C₁₀H₁₃CuN₃O₆ (P1̄) was studied in HSE, where its max abs(m) in Cu atomic spheres equals 0.73 Bohr magnetons.